At the HSE06 level, BaRh2Ga3 (P6/mmm) shows a density of states within about 0.2 eV of the Fermi energy of 0.499 states/eV per atom.

At the HSE06 level, PdPtH6 (R-3) shows a density of states within about 0.2 eV of the Fermi energy of 0.107 states/eV per atom, a VRH shear modulus G of 18.61 GPa, a Hill-averaged Young's modulus of 45.43 GPa, an elastic stiffness coefficient c11 of 47.84 GPa, an elastic stiffness coefficient c12 of 8.04 GPa and an elastic stiffness coefficient c13 of 18.65 GPa.

At the LDA level, Si2Ge3C (Imm2) (at 20 GPa) shows a density of states within about 0.2 eV of the Fermi energy of 0.060 states/eV per atom.

According to PBEsol, Ti2RhPtGe2 (P-6m2) has a density of states within about 0.2 eV of the Fermi energy of 0.633 states/eV per atom, a VRH shear modulus G of 57.91 GPa, a Hill-averaged Young's modulus of 157.6 GPa, an elastic stiffness coefficient c11 of 329.9 GPa, an elastic stiffness coefficient c12 of 171.5 GPa and an elastic stiffness coefficient c13 of 122.1 GPa.

At the SCAN+rVV10 level, CdRhPdZn (F-43m) shows a density of states within about 0.2 eV of the Fermi energy of 0.236 states/eV per atom and a mean Fermi speed of 7.714 10⁵ m/s.

According to r2SCAN+SOC, CrCu3As2 (P-4m2) has a density of states within about 0.2 eV of the Fermi energy of 0.460 states/eV per atom, a maximum site-projected spin moment of 2.856 μ_B and a largest orbital moment magnitude on any atom of 0.028 μ_B.

At the PBEsol level, iron monophosphide (Cmcm) shows a density of states within about 0.2 eV of the Fermi energy of 0.655 states/eV per atom and a mean Fermi speed of 3.511 10⁵ m/s.

At the MS2 level, ordered HfGa0.5Al1.5 (R-3m) shows a density of states within about 0.2 eV of the Fermi energy of 0.343 states/eV per atom.

At the HSE06 level, CaZn2Al2 (P4/nmm) (remark: doubtful) shows a density of states within about 0.2 eV of the Fermi energy of 0.291 states/eV per atom.

At the r²SCAN level, LaYCu2Ga2 (P-3m1) shows a density of states within about 0.2 eV of the Fermi energy of 0.668 states/eV per atom, a Drude plasma energy ħω_p averaged over directions of 3.492 eV, an in-plane Drude plasma frequency of 3.500 eV, a ħω_p,c of 3.476 eV, a ρ × λ (directional average) of 18.54 10⁻¹⁶ Ω m² and a bulk resistivity × MFP, basal plane of 19.70 10⁻¹⁶ Ω m².

At the r2SCAN-L level, Hf3VC4 (Pmmm) shows a density of states within about 0.2 eV of the Fermi energy of 0.313 states/eV per atom.

According to LDA, HfRu4Pt (F-43m) has a density of states within about 0.2 eV of the Fermi energy of 1.583 states/eV per atom.

According to PBEsol, HfZn2 (P-3m1) has a density of states within about 0.2 eV of the Fermi energy of 0.364 states/eV per atom, a Drude plasma energy ħω_p averaged over directions of 3.369 eV, an in-plane Drude plasma frequency of 3.563 eV, a ħω_p,c of 2.942 eV, a ρ × λ (directional average) of 21.94 10⁻¹⁶ Ω m² and a bulk resistivity × MFP, basal plane of 20.10 10⁻¹⁶ Ω m².

At the r²SCAN level, Al3BP3Sb (P3m1) shows a density of states within about 0.2 eV of the Fermi energy of 0.133 states/eV per atom.

According to r²SCAN, Ru2PtCuAl2 (C2) has a density of states within about 0.2 eV of the Fermi energy of 0.538 states/eV per atom, a Drude plasma energy ħω_p averaged over directions of 4.122 eV and a ρ × λ (directional average) of 13.54 10⁻¹⁶ Ω m².

According to PBEsol, CaAl3Ge (Cm) has a density of states within about 0.2 eV of the Fermi energy of 0.480 states/eV per atom, a Drude plasma energy ħω_p averaged over directions of 5.142 eV and a ρ × λ (directional average) of 13.06 10⁻¹⁶ Ω m².

According to WC, dihafnium nitride (Pnnm) has a density of states within about 0.2 eV of the Fermi energy of 0.438 states/eV per atom.

According to PBEsol, YHf2N3 (P-3m1) (-1% axial strain in the [0001] direction) has a density of states within about 0.2 eV of the Fermi energy of 0.245 states/eV per atom, a total energy per atom referenced to zero strain of 1.410 meV atom⁻¹ and a σ (uniaxial, tension positive) of -3.759 GPa.

At the SOGGA level, Ag2AuSn2 (P3m1) shows a density of states within about 0.2 eV of the Fermi energy of 0.374 states/eV per atom.

At the HSE06 level, HfNb2Mo5 (I4/mmm) shows a density of states within about 0.2 eV of the Fermi energy of 0.622 states/eV per atom.

At the r²SCAN level, Ti2PtPdCu2Al2 (P-4m2) shows a density of states within about 0.2 eV of the Fermi energy of 0.438 states/eV per atom.

According to WC, Au3Cu (Cmmm) has a density of states within about 0.2 eV of the Fermi energy of 0.303 states/eV per atom and a mean Fermi speed of 10.60 10⁵ m/s.

At the WC level, Sc3Sb2Se (Immm) (uniaxially strained by -3.6% along [100], zero transverse strain) shows a density of states within about 0.2 eV of the Fermi energy of 0.372 states/eV per atom.

At the PBEsol level, La2CdCu (Pm) (keeping the La2AuCu lattice) shows a density of states within about 0.2 eV of the Fermi energy of 1.050 states/eV per atom, a mean Fermi speed of 2.474 10⁵ m/s, a Drude plasma energy ħω_p averaged over directions of 3.398 eV and a ρ × λ (directional average) of 15.10 10⁻¹⁶ Ω m².

At the OFR2 level, YIrNiP2 (I-4m2) shows a density of states within about 0.2 eV of the Fermi energy of 0.643 states/eV per atom.

According to HSE06, Ca2PSb2 (Immm) has a density of states within about 0.2 eV of the Fermi energy of 0.202 states/eV per atom.

At the vdW-DF3-opt2 level, PtPd2Cd (P4/mmm) (keeping the PtPd2In lattice) shows a density of states within about 0.2 eV of the Fermi energy of 0.926 states/eV per atom and a mean Fermi speed of 3.465 10⁵ m/s.

At the AM05 level, CuIn4Sb4S (R3m) (keeping the CdIn4Sb4S lattice) shows a density of states within about 0.2 eV of the Fermi energy of 0.553 states/eV per atom.

At the TM level, YMg5 (P6/mmm) shows a density of states within about 0.2 eV of the Fermi energy of 0.554 states/eV per atom.

At the optB86b-vdW level, ordered Ge0.75Sn0.25 (C2/m) shows a density of states within about 0.2 eV of the Fermi energy of 0.044 states/eV per atom.

At the MS0 level, ZrNbSn (I4/mmm) (biaxial ε_∥ = +1%, (110) plane) shows a density of states within about 0.2 eV of the Fermi energy of 0.543 states/eV per atom, a total energy per atom referenced to zero strain of 3.849 meV atom⁻¹ and a mean in-plane stress σ_∥ (positive = tensile) of 3.147 GPa.

At the LDA level, ScNbB2 (Amm2) shows a density of states within about 0.2 eV of the Fermi energy of 0.665 states/eV per atom and a mean Fermi speed of 3.175 10⁵ m/s.